First-principles data

1. Ba2Fe6O11 in Pnnm, interstitial H: r2SCAN meta-GGA E_b of one added H atom 0.13 eV, lattice volume expansion due to a single hydrogen interstitial 3.5 Å3, ΔM_tot of the cell on adding one H atom 1 μB
2. Bi2TlCa in P4/mmm, H interstitial defect: r²SCAN+rVV10 E_b of one added H atom -0.85 eV, lattice volume expansion due to a single hydrogen interstitial 6.1 Å3, ΔM_tot of the cell on adding one H atom 0.00 μB